Computed values

1. Sr2HfTiO6 in Pmm2, +1% uniaxial strain along [010]: DFT-PBEsol strain energy per atom 1.045 meV per atom, axial stress under uniaxial loading (tensile positive) 2.770 GPa
2. MoSSe, nanosheet, in-plane strain: +1.5%, biaxial: Stillinger-Weber (force field) strain energy per atom 5.250 meV per atom, mean in-plane 2D stress (positive = tensile) 1.806 N/m
3. NiRuGeSi in P2₁, -1% uniaxial deformation along [010]: DFT-PBEsol strain energy per atom 0.839 meV per atom, axial stress under uniaxial loading (tensile positive) -2.118 GPa
4. Ga₂Y in P6/mmm, -3% uniaxial deformation along [0001]: LAK (remark: doubtful) strain energy per atom 8.664 meV per atom
5. alpha-trisilicon tetranitride, (0001) plane strained biaxially by +2%, remaining dimensions unchanged: DFT-PBE strain energy per atom 13.60 meV per atom, mean biaxial stress (tension positive) 10.07 GPa
6. MoW₂S₆ in P3m1, biaxially strained by -3% in the (0001) plane: DFT (LDA) strain energy per atom 32.00 meV per atom, mean biaxial stress (tension positive) -10.26 GPa
7. Ca2Br3Cl in Pm, +1.2% uniaxial strain along [001]: MACE-MPA-0 (machine-learned potential) strain energy per atom 0.241 meV per atom, axial stress under uniaxial loading (tensile positive) 0.206 GPa
8. Zn₄CdS₄Se in R3m, -3.6% uniaxial deformation along [11-20]: Stillinger-Weber (force field) strain energy per atom 7.359 meV per atom, axial stress under uniaxial loading (tensile positive) -3.019 GPa
9. CdCsI₂Br in Pmmm, +2.4% uniaxial deformation along [010]: DFT (LDA) strain energy per atom 3.097 meV per atom, axial stress under uniaxial loading (tensile positive) 1.104 GPa
10. Ga₃AsSb₂ in P3m1, +3.6% uniaxial deformation along [1-100], cell otherwise fixed: PET-MAD-S 1.6 (machine-learned potential) strain energy per atom 10.54 meV per atom, axial stress under uniaxial loading (tensile positive) 3.412 GPa
11. AlCo₂IrTi₂ in Amm2, biaxially strained by +0.75% in the (100) plane: PET-OMat-S (machine-learned potential) strain energy per atom 0.935 meV per atom, mean biaxial stress (tension positive) 1.374 GPa
12. AlGaP₂ in R3m, (11-20) plane strained biaxially by +3%, remaining dimensions unchanged: MACE-MPA-0 (machine-learned potential) strain energy per atom 23.07 meV per atom, mean biaxial stress (tension positive) 5.596 GPa
13. Al₃AgNi in P3m1, biaxially strained by +3.6% in the (0001) plane: PET-OMAD-S (machine-learned potential) strain energy per atom 26.83 meV per atom, mean biaxial stress (tension positive) 7.338 GPa
14. Li₂SbNbO₆ in R-3, -2% uniaxial deformation along [11-20]: PW91 (remark: doubtful: it includes the strain energy of another functional's geometry) strain energy per atom 5.935 meV per atom
15. Bi2Te2Se, sheet, -2% biaxial strain in its plane: r²SCAN+D3(BJ) strain energy per atom 7.106 meV per atom, mean in-plane 2D stress (positive = tensile) -1.802 N/m
16. Co₂CaO₄ in Cmcm, (001) plane strained biaxially by -2.25%, remaining dimensions unchanged: DFT (LDA) (remark: doubtful) strain energy per atom 14.81 meV per atom
17. h-boron nitride in P6₃/mmc, biaxially strained by -1.2% in the (0001) plane: rev-vdW-DF2 strain energy per atom 9.196 meV per atom, mean biaxial stress (tension positive) -13.79 GPa
18. SnHfS₄ in P2/m, biaxially strained by -1.5% in the (100) plane: SevenNet-l3i5+D3(BJ) (machine-learned potential) strain energy per atom 4.653 meV per atom, mean biaxial stress (tension positive) -2.312 GPa
19. Sn₃CdS₂Se₂ in R-3m, biaxially strained by -0.5% in the (0001) plane: DFT (LDA) strain energy per atom 0.440 meV per atom, mean biaxial stress (tension positive) -0.412 GPa
20. PdNiGeSi in Pm, -1% uniaxial strain along [100]: PET-OMat-S (machine-learned potential) strain energy per atom 0.380 meV per atom, axial stress under uniaxial loading (tensile positive) -0.850 GPa
21. Ba2ZrSnO6 in P4/mmm, +1% uniaxial strain along [100], other dimensions held: rigid-ion Morse (force field) strain energy per atom 1.411 meV per atom, axial stress under uniaxial loading (tensile positive) 3.064 GPa
22. Ti₂ZrHfO₈ in C2/m, -1.5% uniaxial deformation along [001]: DFT-PBE strain energy per atom 1.227 meV per atom, axial stress under uniaxial loading (tensile positive) -2.107 GPa
23. SnTiS₄ in P3m1, biaxially strained by -1% in the (0001) plane: PBE+D3(BJ) strain energy per atom 2.320 meV per atom, mean biaxial stress (tension positive) -1.697 GPa
24. 2H-germanium, biaxially strained by -3% in the (0001) plane: PBE+rVV10L strain energy per atom 22.52 meV per atom, mean biaxial stress (tension positive) -5.278 GPa
25. VTiSi₂ in Pmmm, sheared by +2.4% between the [100] and [010] axes: PET-OMat-S (machine-learned potential) strain energy per atom 4.097 meV per atom, shear component of the stress tensor 4.020 GPa
26. Al₃NPAs in P3m1, +0.75% uniaxial deformation along [0001]: DFT-PBE strain energy per atom 0.506 meV per atom, axial stress under uniaxial loading (tensile positive) 1.310 GPa
27. Nb4C3 in R-3m, -0.5% uniaxial strain along [11-20]: MACE-MPA-0 (machine-learned potential) (remark: doubtful: the cells may differ in a second way, such as a distortion that only some of them made, so their differences needn't come from the stated change) strain energy per atom -0.156 meV per atom, axial stress under uniaxial loading (tensile positive) -1.391 GPa
28. Pt₂MoSi₃ in Pmc2₁, biaxially strained by -1% in the (001) plane: PET-OMAD-S (machine-learned potential) strain energy per atom 3.298 meV per atom, mean biaxial stress (tension positive) -3.743 GPa
29. Ni₂Pd₃Co in Amm2, (001) plane strained biaxially by +3%, remaining dimensions unchanged: MACE-MPA-0 (machine-learned potential) strain energy per atom 25.23 meV per atom, mean biaxial stress (tension positive) 9.207 GPa
30. PbMg in Pmma, biaxially strained by -1.5% in the (001) plane: MACE-MPA-0 (machine-learned potential) (remark: doubtful) strain energy per atom 1.240 meV per atom, mean biaxial stress (tension positive) -0.527 GPa
31. AlGa₂PAs₂ in Imm2, biaxially strained by -0.5% in the (001) plane: GFN1-xTB (tight binding) strain energy per atom 0.328 meV per atom, mean biaxial stress (tension positive) -0.470 GPa
32. Si₃Ge₂C₃ in Cmm2, biaxially strained by -0.75% in the (001) plane: GFN1-xTB (tight binding) strain energy per atom 1.123 meV per atom, mean biaxial stress (tension positive) -1.678 GPa